First-principles data

## P6/mmm NbAu2(11-20) on P-43m Cu3TaSe4(100)
r2SCAN+rVV10 results
shortest nearest-neighbor distance across the interface: 2.60 Å
interface dipole: 0.64 eV

## Cmcm CaAg(010)/P2/c MgWO4(010) stack
r2SCAN+rVV10 results
shortest nearest-neighbor distance across the interface: 2.25 Å
interface dipole: -0.64 eV

## Im-3m Fe(100)/Amm2 BaTiO3(100) stack
r2SCAN+rVV10 results
shortest nearest-neighbor distance across the interface: 1.90 Å
interface dipole: -1.14 eV

## Fm-3m Rh(110)/R-3m Ba3V2O8(01-12) stack
r2SCAN+rVV10 results
shortest nearest-neighbor distance across the interface: 2.04 Å
interface dipole: 1.23 eV

## Pa-3 PdAs2(110)/I-42d AgAlS2(101) stack
r2SCAN+rVV10 results
shortest nearest-neighbor distance across the interface: 2.47 Å
interface dipole: -0.28 eV

## I4/mcm Ta2Ni(110) on P41212 TeO2(101)
r2SCAN+rVV10 results
shortest nearest-neighbor distance across the interface: 1.98 Å
interface dipole: 0.19 eV

## Imm2 Cu2SnTe3(010)/Pnma Ca2Ge(011) stack
r2SCAN+rVV10 results
shortest nearest-neighbor distance across the interface: 2.39 Å
interface dipole: 1.96 eV

## Fd-3m LaRh2(100)/P42/nmc Zn3P2(001) stack
r2SCAN+rVV10 results
shortest nearest-neighbor distance across the interface: 2.20 Å
interface dipole: -0.17 eV